Relaxed structures from a DFT study of interstitial Ti at the Frank partial of vacancy type in Si (Fd-3m)

They can include metastable forms and reference structures, such as a clean host or a free molecule. Learned potentials proposed many of the starting structures, and made any amorphous part.

The defect in the dipole's cell (Si616Ti, charge +1, net moment 1 μB), relaxed in r2SCAN:
617
Lattice="21.269 -20.057 -2.2998 19.0102 20.057 1.6686 0 0 15.3992" pbc="T T T"
Si 31.867 -7.053 -0.558
Si 34.043 -6.049 -0.582
Si 34.058 -3.654 -0.598
Si 29.551 -3.278 -0.647
Si 36.291 -2.788 -0.611
Si 29.718 -10.595 -0.451
Si 27.468 -6.831 -0.45
Si 23.002 -13.385 -0.358
Si 23.027 -11.035 -0.366
Si 25.255 -10.169 -0.399
Si 25.278 -7.814 -0.405
Si 20.736 -7.3 -0.361
Si 20.719 -4.996 -0.36
Si 27.464 -4.468 -0.446
Si 22.92 -4.227 -0.372
Si 18.59 -1.136 -0.378
Si 18.451 -17.276 -0.316
Si 20.722 -16.522 -0.334
Si 20.747 -14.173 -0.332
Si 16.206 -13.308 -0.284
Si 16.208 -10.95 -0.284
Si 18.489 -10.337 -0.325
Si 18.498 -8.02 -0.336
Si 14.019 -6.881 -0.29
Si 14.034 -4.547 -0.331
Si 16.339 -4.17 -0.348
Si 22.724 -1.952 -0.302
Si 11.763 -9.712 -0.182
Si 11.729 -7.324 -0.156
Si 24.837 -1.149 -0.225
Si 24.667 1.111 -0.173
Si 7.36 -6.051 -0.078
Si 26.9 1.402 -0.148
Si 7.394 -3.633 -0.038
Si 9.663 -2.885 -0.045
Si 2.825 -0.38 0.049
Si 0.579 0.394 0.03
Si 7.314 0.441 0.132
Si 9.548 -0.347 0.239
Si 30.736 -3.874 1.324
Si 32.927 -2.862 1.325
Si 13.175 -1.367 1.27
Si 33.081 -0.424 1.272
Si 39.716 -0.378 1.318
Si 30.906 0.416 1.255
Si 37.472 0.397 1.304
Si 30.724 -6.314 1.366
Si 15.453 -1.137 1.425
Si 32.932 3.685 1.406
Si 32.946 6.093 1.436
Si 26.375 -13.254 1.537
Si 26.401 -10.878 1.522
Si 28.581 -9.878 1.48
Si 28.616 -7.487 1.471
Si 24.13 -7.132 1.531
Si 24.129 -4.801 1.541
Si 26.322 -3.844 1.51
Si 15.424 1.128 1.523
Si 28.551 7.367 1.523
Si 28.523 9.753 1.531
Si 21.87 -17.286 1.588
Si 24.127 -16.487 1.575
Si 17.334 -14.117 1.632
Si 24.147 -14.124 1.564
Si 19.609 -13.417 1.6
Si 19.631 -11.078 1.596
Si 21.884 -10.311 1.565
Si 15.117 -10.087 1.649
Si 21.902 -7.978 1.559
Si 15.11 -7.744 1.63
Si 17.399 -7.239 1.592
Si 17.416 -4.943 1.578
Si 19.633 -4.226 1.569
Si 12.965 -3.655 1.593
Si 19.597 -1.921 1.558
Si 21.738 -1.149 1.617
Si 17.531 1.951 1.593
Si 30.674 2.977 1.553
Si 23.945 4.193 1.649
Si 26.266 6.9 1.611
Si 21.802 10.36 1.65
Si 24.083 10.98 1.618
Si 24.097 13.343 1.628
Si 12.845 -10.635 1.726
Si 26.146 -1.536 1.652
Si 21.679 1.151 1.665
Si 17.356 4.23 1.672
Si 12.773 4.424 1.734
Si 26.252 4.561 1.658
Si 19.556 5.008 1.661
Si 19.547 7.314 1.671
Si 14.992 7.81 1.71
Si 21.786 8.041 1.651
Si 15.026 10.169 1.714
Si 17.253 11.044 1.685
Si 17.284 13.396 1.686
Si 19.539 14.188 1.666
Si 19.569 16.538 1.675
Si 21.841 17.293 1.666
Si 8.415 -6.993 1.831
Si 10.659 -6.367 1.793
Si 10.661 -3.948 1.839
Si 23.819 1.927 1.779
Si 12.803 6.801 1.75
Si 10.568 10.599 1.766
Si 3.98 -3.551 1.915
Si 6.25 -2.801 1.904
Si 27.833 0.155 1.859
Si 3.999 2.802 1.949
Si 10.693 3.147 1.93
Si 6.234 3.662 1.936
Si 6.244 6.057 1.909
Si 8.422 7.057 1.875
Si 6.199 -0.387 2.033
Si 3.963 0.409 1.986
Si 10.563 0.681 2.22
Si 29.779 -0.681 3.008
Si 12.6 -0.119 3.137
Si 36.292 -2.787 3.241
Si 36.367 -0.394 3.236
Si 34.152 0.415 3.215
Si 31.864 -7.048 3.293
Si 34.043 -6.048 3.268
Si 34.055 -3.653 3.252
Si 29.598 -3.146 3.253
Si 34.061 2.828 3.312
Si 36.324 3.576 3.289
Si 29.718 -10.593 3.399
Si 25.292 -7.798 3.449
Si 27.481 -6.792 3.407
Si 27.51 -4.413 3.418
Si 16.446 -1.901 3.371
Si 14.214 1.585 3.441
Si 29.621 4.053 3.425
Si 29.629 6.445 3.437
Si 31.881 7.038 3.372
Si 18.456 -17.274 3.537
Si 20.726 -16.52 3.519
Si 20.751 -14.17 3.52
Si 23.005 -13.381 3.493
Si 23.033 -11.029 3.485
Si 18.487 -10.337 3.525
Si 25.261 -10.157 3.452
Si 18.501 -8.019 3.513
Si 20.741 -7.294 3.488
Si 20.731 -4.987 3.488
Si 14.034 -4.546 3.52
Si 16.339 -4.17 3.501
Si 22.934 -4.211 3.474
Si 22.79 -1.928 3.523
Si 18.587 -1.136 3.472
Si 18.533 1.164 3.521
Si 25.177 7.771 3.543
Si 25.175 10.117 3.534
Si 27.446 10.676 3.475
Si 16.195 -13.316 3.563
Si 16.205 -10.954 3.565
Si 14.02 -6.879 3.56
Si 24.912 -1.113 3.575
Si 20.673 1.938 3.581
Si 27.329 3.682 3.578
Si 13.972 3.871 3.633
Si 20.65 4.244 3.58
Si 16.16 4.823 3.606
Si 22.869 4.964 3.578
Si 16.159 7.15 3.626
Si 22.888 7.262 3.571
Si 18.385 7.998 3.6
Si 18.405 10.33 3.605
Si 13.885 10.887 3.646
Si 20.658 11.101 3.58
Si 13.914 13.263 3.64
Si 20.685 13.439 3.585
Si 16.141 14.138 3.615
Si 22.962 14.142 3.561
Si 16.164 16.501 3.614
Si 18.421 17.301 3.604
Si 11.763 -9.709 3.668
Si 11.731 -7.323 3.694
Si 24.889 1.151 3.677
Si 11.668 7.495 3.688
Si 11.706 9.885 3.685
Si 7.36 -6.051 3.773
Si 7.393 -3.634 3.812
Si 9.662 -2.884 3.805
Si 27.178 1.374 3.763
Si 9.549 3.894 3.849
Si 9.562 6.326 3.799
Si 2.827 -0.38 3.901
Si 0.582 0.394 3.883
Si 7.368 2.877 3.865
Si 7.313 0.441 3.983
Si 9.547 -0.346 4.09
Si 30.751 0.378 4.979
Si 13.172 -1.367 5.12
Si 32.983 -0.423 5.079
Si 30.725 -6.321 5.222
Si 30.745 -3.892 5.179
Si 32.921 -2.863 5.173
Si 39.727 -0.379 5.177
Si 37.489 0.398 5.168
Si 32.899 3.664 5.245
Si 28.58 -9.876 5.329
Si 28.617 -7.486 5.321
Si 15.449 -1.137 5.273
Si 30.628 2.925 5.271
Si 32.931 6.083 5.279
Si 21.87 -17.286 5.441
Si 24.127 -16.487 5.427
Si 24.148 -14.124 5.415
Si 19.603 -13.421 5.448
Si 26.375 -13.253 5.387
Si 19.627 -11.082 5.445
Si 26.401 -10.877 5.372
Si 21.881 -10.314 5.414
Si 21.899 -7.981 5.409
Si 17.398 -7.241 5.44
Si 24.126 -7.136 5.38
Si 17.417 -4.943 5.426
Si 24.124 -4.808 5.391
Si 19.636 -4.225 5.415
Si 26.312 -3.858 5.365
Si 12.964 -3.655 5.443
Si 19.619 -1.92 5.394
Si 21.766 -1.15 5.442
Si 15.42 1.128 5.369
Si 17.525 1.952 5.437
Si 28.552 7.381 5.373
Si 28.522 9.76 5.39
Si 17.326 -14.122 5.479
Si 15.113 -10.093 5.497
Si 15.109 -7.748 5.479
Si 26.082 -1.568 5.527
Si 21.714 1.15 5.495
Si 17.356 4.231 5.519
Si 23.949 4.185 5.499
Si 26.25 4.572 5.492
Si 19.556 5.009 5.508
Si 26.268 6.907 5.462
Si 19.547 7.315 5.519
Si 21.785 8.042 5.499
Si 21.802 10.36 5.498
Si 17.254 11.044 5.535
Si 24.083 10.981 5.466
Si 24.097 13.343 5.477
Si 17.285 13.396 5.536
Si 19.54 14.188 5.516
Si 19.569 16.538 5.526
Si 21.842 17.293 5.516
Si 12.839 -10.643 5.574
Si 10.658 -6.367 5.643
Si 23.863 1.911 5.578
Si 12.774 4.424 5.584
Si 12.803 6.802 5.6
Si 14.993 7.81 5.56
Si 15.026 10.169 5.565
Si 10.568 10.603 5.614
Si 8.414 -6.992 5.685
Si 10.661 -3.949 5.688
Si 8.422 7.058 5.725
Si 3.98 -3.551 5.766
Si 6.25 -2.8 5.754
Si 27.706 0.134 5.788
Si 3.961 0.409 5.839
Si 3.999 2.802 5.8
Si 10.693 3.148 5.78
Si 6.234 3.662 5.787
Si 6.244 6.057 5.76
Si 6.198 -0.387 5.884
Si 10.564 0.682 6.07
Si 29.707 -0.665 6.821
Si 12.601 -0.12 6.988
Si 34.091 0.406 7.031
Si 31.866 -7.052 7.145
Si 34.042 -6.046 7.117
Si 34.055 -3.651 7.099
Si 29.59 -3.136 7.088
Si 36.288 -2.788 7.089
Si 36.327 -0.394 7.067
Si 36.308 3.571 7.133
Si 29.718 -10.593 7.248
Si 16.452 -1.902 7.213
Si 34.038 2.821 7.151
Si 29.625 3.984 7.232
Si 31.873 7.026 7.218
Si 23.002 -13.383 7.342
Si 23.031 -11.031 7.334
Si 25.259 -10.158 7.302
Si 25.291 -7.798 7.298
Si 20.735 -7.299 7.337
Si 27.481 -6.793 7.257
Si 20.724 -4.993 7.337
Si 27.511 -4.415 7.266
Si 16.338 -4.17 7.349
Si 22.924 -4.217 7.322
Si 18.595 -1.137 7.306
Si 14.215 1.584 7.291
Si 29.629 6.403 7.263
Si 27.445 10.679 7.328
Si 18.441 -17.278 7.383
Si 20.716 -16.523 7.367
Si 20.746 -14.173 7.368
Si 16.189 -13.322 7.412
Si 16.201 -10.96 7.414
Si 18.482 -10.342 7.374
Si 18.496 -8.024 7.362
Si 14.018 -6.882 7.409
Si 14.033 -4.548 7.368
Si 22.749 -1.938 7.379
Si 24.857 -1.116 7.44
Si 18.536 1.163 7.356
Si 20.676 1.937 7.402
Si 27.32 3.678 7.414
Si 20.648 4.242 7.426
Si 22.864 4.964 7.419
Si 22.887 7.262 7.418
Si 25.174 7.777 7.388
Si 18.386 7.997 7.45
Si 25.173 10.12 7.384
Si 20.659 11.1 7.429
Si 20.686 13.439 7.436
Si 22.962 14.142 7.411
Si 11.761 -9.715 7.515
Si 11.729 -7.326 7.542
Si 24.832 1.149 7.532
Si 13.974 3.87 7.483
Si 16.162 4.823 7.456
Si 16.16 7.149 7.476
Si 11.668 7.497 7.537
Si 11.705 9.887 7.534
Si 18.405 10.33 7.455
Si 13.885 10.888 7.496
Si 13.914 13.264 7.489
Si 16.141 14.137 7.466
Si 16.164 16.5 7.464
Si 18.421 17.301 7.455
Si 7.359 -6.049 7.623
Si 9.563 6.326 7.648
Si 7.394 -3.632 7.662
Si 9.663 -2.884 7.655
Si 0.583 0.394 7.742
Si 27.11 1.383 7.654
Si 7.369 2.877 7.715
Si 9.55 3.895 7.699
Si 2.828 -0.381 7.756
Si 7.315 0.441 7.833
Si 9.549 -0.347 7.94
Si 30.727 0.364 8.806
Si 32.962 -0.428 8.924
Si 30.734 -3.885 9.018
Si 32.914 -2.865 9.019
Si 13.18 -1.368 8.969
Si 39.701 -0.379 9.023
Si 37.449 0.395 9.01
Si 30.722 -6.319 9.068
Si 15.459 -1.137 9.12
Si 30.622 2.903 9.113
Si 32.89 3.655 9.093
Si 32.925 6.074 9.125
Si 26.374 -13.254 9.236
Si 26.4 -10.878 9.221
Si 28.58 -9.878 9.179
Si 28.616 -7.488 9.17
Si 24.121 -7.14 9.229
Si 24.115 -4.814 9.238
Si 26.304 -3.866 9.21
Si 19.591 -1.925 9.245
Si 15.427 1.128 9.216
Si 28.554 7.351 9.208
Si 28.524 9.741 9.233
Si 21.867 -17.286 9.287
Si 24.125 -16.487 9.274
Si 17.32 -14.127 9.328
Si 24.146 -14.125 9.263
Si 19.599 -13.425 9.297
Si 19.623 -11.086 9.294
Si 21.878 -10.317 9.263
Si 15.109 -10.099 9.346
Si 21.894 -7.985 9.258
Si 15.104 -7.754 9.328
Si 17.393 -7.246 9.29
Si 17.411 -4.948 9.274
Si 19.628 -4.23 9.263
Si 12.965 -3.655 9.292
Si 21.73 -1.151 9.293
Si 21.663 1.148 9.338
Si 17.534 1.95 9.28
Si 23.938 4.191 9.345
Si 26.24 4.577 9.326
Si 26.262 6.909 9.306
Si 21.785 8.04 9.347
Si 21.802 10.359 9.349
Si 24.082 10.982 9.316
Si 24.097 13.343 9.328
Si 12.835 -10.649 9.422
Si 26.053 -1.58 9.372
Si 23.796 1.922 9.412
Si 17.358 4.229 9.37
Si 12.775 4.422 9.433
Si 19.558 5.007 9.357
Si 12.805 6.8 9.448
Si 19.547 7.313 9.369
Si 14.994 7.809 9.41
Si 15.027 10.168 9.414
Si 17.254 11.043 9.385
Si 17.285 13.395 9.387
Si 19.54 14.187 9.366
Si 19.569 16.537 9.377
Si 21.841 17.292 9.367
Si 8.415 -6.995 9.531
Si 10.659 -6.368 9.492
Si 10.662 -3.949 9.537
Si 10.569 10.6 9.466
Si 3.981 -3.552 9.616
Si 6.25 -2.8 9.604
Si 27.669 0.124 9.628
Si 4.001 2.802 9.65
Si 10.695 3.146 9.629
Si 6.235 3.663 9.637
Si 6.245 6.057 9.609
Si 8.422 7.059 9.574
Si 6.201 -0.387 9.734
Si 3.967 0.409 9.689
Si 10.568 0.68 9.92
Si 29.676 -0.66 10.66
Si 12.607 -0.119 10.836
Si 34.051 -3.654 10.945
Si 29.584 -3.139 10.933
Si 36.284 -2.79 10.94
Si 36.301 -0.395 10.926
Si 34.05 0.397 10.894
Si 31.871 -7.065 10.981
Si 34.042 -6.05 10.964
Si 34.026 2.812 11.001
Si 36.3 3.565 10.985
Si 29.719 -10.6 11.095
Si 25.288 -7.8 11.146
Si 27.478 -6.795 11.105
Si 27.505 -4.416 11.111
Si 16.448 -1.902 11.069
Si 14.223 1.584 11.14
Si 29.608 3.96 11.086
Si 29.627 6.387 11.111
Si 31.869 7.017 11.064
Si 18.444 -17.277 11.231
Si 20.718 -16.523 11.215
Si 20.746 -14.173 11.216
Si 23.002 -13.383 11.191
Si 23.03 -11.031 11.183
Si 18.479 -10.346 11.224
Si 25.258 -10.159 11.151
Si 18.491 -8.028 11.212
Si 20.73 -7.304 11.186
Si 20.714 -4.999 11.186
Si 14.033 -4.548 11.219
Si 16.338 -4.171 11.2
Si 22.913 -4.225 11.169
Si 22.715 -1.948 11.226
Si 18.59 -1.137 11.167
Si 18.523 1.162 11.213
Si 27.3 3.685 11.249
Si 25.173 7.777 11.235
Si 25.173 10.121 11.233
Si 27.446 10.674 11.17
Si 16.188 -13.328 11.262
Si 16.197 -10.964 11.263
Si 14.018 -6.882 11.258
Si 24.815 -1.121 11.273
Si 20.661 1.938 11.259
Si 13.974 3.869 11.333
Si 20.649 4.243 11.28
Si 16.162 4.821 11.306
Si 22.868 4.964 11.274
Si 16.16 7.148 11.326
Si 22.886 7.262 11.27
Si 18.386 7.996 11.3
Si 18.405 10.328 11.305
Si 13.886 10.887 11.344
Si 20.658 11.099 11.279
Si 13.914 13.264 11.337
Si 20.686 13.438 11.286
Si 16.14 14.137 11.315
Si 22.962 14.141 11.262
Si 16.161 16.501 11.313
Si 18.418 17.301 11.305
Si 11.762 -9.715 11.364
Si 11.729 -7.326 11.392
Si 24.756 1.143 11.35
Si 27.014 1.403 11.432
Si 11.67 7.491 11.386
Si 11.709 9.879 11.38
Si 7.36 -6.052 11.471
Si 7.394 -3.634 11.511
Si 9.663 -2.885 11.504
Si 9.551 3.893 11.548
Si 9.564 6.324 11.496
Si 2.825 -0.381 11.599
Si 0.579 0.394 11.58
Si 7.37 2.876 11.564
Si 7.317 0.441 11.683
Si 9.551 -0.347 11.79
Si 30.688 0.329 12.676
Si 30.747 -3.927 12.839
Si 13.177 -1.367 12.819
Si 32.941 -0.442 12.815
Si 37.464 0.395 12.848
Si 30.731 -6.348 12.905
Si 32.915 -2.883 12.875
Si 39.711 -0.38 12.865
Si 28.581 -9.887 13.025
Si 28.616 -7.5 13.013
Si 26.293 -3.864 13.049
Si 15.455 -1.137 12.974
Si 30.623 2.893 12.98
Si 32.896 3.647 12.954
Si 32.921 6.071 12.974
Si 28.548 7.359 13.042
Si 21.868 -17.286 13.136
Si 24.126 -16.488 13.123
Si 24.146 -14.125 13.113
Si 19.603 -13.422 13.146
Si 26.374 -13.257 13.085
Si 19.625 -11.084 13.143
Si 26.399 -10.881 13.069
Si 21.879 -10.317 13.112
Si 21.893 -7.985 13.107
Si 17.395 -7.244 13.141
Si 24.119 -7.141 13.077
Si 17.412 -4.946 13.126
Si 24.106 -4.813 13.086
Si 19.63 -4.229 13.116
Si 12.965 -3.654 13.142
Si 19.598 -1.923 13.104
Si 15.426 1.128 13.072
Si 17.533 1.95 13.141
Si 28.523 9.749 13.08
Si 17.326 -14.122 13.18
Si 15.112 -10.096 13.197
Si 15.105 -7.751 13.178
Si 25.977 -1.583 13.221
Si 21.741 -1.152 13.159
Si 21.652 1.148 13.197
Si 17.356 4.229 13.221
Si 23.946 4.195 13.205
Si 26.255 4.58 13.174
Si 19.555 5.007 13.208
Si 26.26 6.914 13.157
Si 19.547 7.314 13.22
Si 21.786 8.041 13.199
Si 21.802 10.359 13.199
Si 17.254 11.043 13.235
Si 24.083 10.98 13.167
Si 24.097 13.342 13.178
Si 17.285 13.395 13.236
Si 19.54 14.187 13.215
Si 19.569 16.537 13.225
Si 21.841 17.292 13.216
Si 12.837 -10.642 13.274
Si 10.659 -6.368 13.342
Si 27.575 0.134 13.34
Si 23.784 1.927 13.258
Si 12.775 4.422 13.283
Si 12.804 6.8 13.299
Si 14.993 7.809 13.259
Si 15.026 10.168 13.264
Si 10.571 10.591 13.309
Si 8.415 -6.993 13.381
Si 10.662 -3.949 13.387
Si 8.423 7.054 13.422
Si 3.981 -3.551 13.465
Si 6.25 -2.801 13.453
Si 3.963 0.408 13.535
Si 3.999 2.801 13.498
Si 10.694 3.147 13.48
Si 6.234 3.661 13.485
Si 6.244 6.055 13.457
Si 6.199 -0.388 13.582
Si 10.566 0.681 13.77
Si 29.474 -0.903 14.343
Si 12.604 -0.119 14.687
Si 34.105 0.405 14.732
Si 36.338 -0.394 14.764
Si 36.31 3.57 14.835
Si 16.448 -1.901 14.92
Si 34.041 2.816 14.859
Si 31.888 7.023 14.92
Ti 29.336 1.41 15.03
Si 14.219 1.584 14.992
Si 29.659 4.037 15.023
Si 29.629 6.449 14.959
Si 27.445 10.676 15.021
Si 18.532 1.164 15.071
Si 20.673 1.939 15.128
Si 27.313 3.702 15.111
Si 20.647 4.244 15.13
Si 22.864 4.966 15.126
Si 22.886 7.263 15.121
Si 25.176 7.773 15.093
Si 25.174 10.118 15.085
Si 20.658 11.1 15.129
Si 20.686 13.438 15.135
Si 22.962 14.142 15.111
Si 13.973 3.87 15.184
Si 16.162 4.822 15.157
Si 16.16 7.149 15.176
Si 11.668 7.495 15.237
Si 18.386 7.997 15.15
Si 11.706 9.884 15.233
Si 18.405 10.329 15.155
Si 13.885 10.888 15.195
Si 13.913 13.265 15.187
Si 16.14 14.137 15.164
Si 16.162 16.5 15.161
Si 18.419 17.3 15.153
Si 9.563 6.325 15.347
Si 7.369 2.877 15.413
Si 9.549 3.894 15.398
